Computed values

With PET-MAD-S 1.6 (machine-learned potential), we obtain for LaIrAs (I4₁md) (-2% isotropic strain within the (100) plane) a strain energy per atom of 9.666 meV atom⁻¹ and a mean biaxial stress (tension positive) of -3.671 GPa.

Calculations on TaMn₄Ru (F4̄3m) (+2% (111) biaxial strain, out-of-plane dimension fixed) with r2SCAN yield a DOS near EF (about ±0.2 eV) of 0.912 states/eV per atom, a strain energy per atom of 19.67 meV atom⁻¹ and a mean biaxial stress (tension positive) of 12.34 GPa.

With RPA@r²SCAN, we obtain for HfAu₂ (I4/mmm) a formation energy from the elements of -0.5 eV per atom.

With DD-RSH-CAM, we obtain for MgCdZn₂Te₄ (I4̄2m) a calculated Eg of 2.5 eV.

Calculations on ordered Ge₀.₅Sn₀.₅S (C2/m) with PET-OMat-S (machine-learned potential) yield a formation energy from the elements of -0.3 eV per atom.

With LDA, we obtain for ordered Si₀.₅Ge₀.₁₂₅Sn₀.₃₇₅ (Amm2) a mean atomic volume of 24 A^3/atom.

With BEEF-vdW, we obtain for Li2ClBr (R-3m) a mean atomic volume of 19 A^3/atom.

With PBEsol, we obtain for CsTaOBrCl₃ (P1) (remark: doubtful: it includes the strain energy of another functional's geometry) a formation energy from the elements of -1.9 eV per atom.

With PET-OMat-S (machine-learned potential), we obtain for W₂Ta (Cmmm) a formation energy from the elements of -0.1 eV per atom.

Calculations on Ga₃AlBP₅ (R3m) (-0.75% uniaxial strain parallel to [112̄0]) with TM yield a calculated smallest direct gap of 0.857 eV.

Calculations on CsNaTe (P6̄m2) with PBEsol yield a static dielectric constant of 10.

With PET-MAD-S 1.6 (machine-learned potential), we obtain for NaMg₂AlS₄ (I4̄2m) a lowest zone-centre optic mode frequency (negative when imaginary) of 116.7 cm⁻¹, an average lattice thermal conductivity at 300 K of 9.160 W/(m·K), a κL perpendicular to c at 300 K of 9.317 W/(m·K), a c-axis lattice thermal conductivity at 300 K of 8.846 W/(m·K) and an average κL at 300 K (isotopically pure) of 9.276 W/(m·K).

Calculations on Nb (Fddd) (+1.5% biaxial strain in the (010) plane, other dimensions held) with GFN1-xTB (tight binding) (remark: doubtful: it relaxed to a cell whose proportions differ from the given one's by over 8%) yield a strain energy per atom of 7.015 meV atom⁻¹ and a mean biaxial stress (tension positive) of 3.219 GPa.

Calculations on BaAg2InSn (I-4m2) with HSE06 yield a DOS near EF (about ±0.2 eV) of 0.485 states/eV per atom.

Calculations on Sn2Pb9Si (P3m1) with r2SCAN yield a formation energy from the elements of 0.2 eV per atom.

With optB86b-vdW, we obtain for PdSe2 (Pa-3) (+2.25% biaxial strain in the (001) plane) a strain energy per atom of 5.875 meV atom⁻¹ and a mean biaxial stress (tension positive) of 2.125 GPa.